Computed values

Compound; Space group; Theory; Result
Ti3Ta2Ge3; P63/mcm, #193; r²SCAN; "stiffness coefficient c11 253 GPa; stiffness coefficient c12 150 GPa; stiffness coefficient c13 60.5 GPa; stiffness coefficient c33 348 GPa; stiffness coefficient c44 57.1 GPa"
YMg2Ge2; I4/mmm, #139; r²SCAN; "stiffness coefficient c11 114 GPa; stiffness coefficient c12 43.5 GPa; stiffness coefficient c13 43.0 GPa; stiffness coefficient c33 120 GPa; stiffness coefficient c44 12.9 GPa; stiffness coefficient c66 43.8 GPa"
Ca(OH)2-II; -; r²SCAN; "stiffness coefficient c11 93.0 GPa; stiffness coefficient c12 35.0 GPa; stiffness coefficient c13 31.7 GPa; stiffness coefficient c22 127 GPa; stiffness coefficient c23 31.3 GPa; stiffness coefficient c33 114 GPa"
Rb2Sb4S7; P-1, #2; r²SCAN+rVV10; "stiffness coefficient c11 26.6 GPa; stiffness coefficient c12 12.6 GPa; stiffness coefficient c13 15.1 GPa; stiffness coefficient c22 35.6 GPa; stiffness coefficient c23 13.4 GPa; stiffness coefficient c33 25.9 GPa"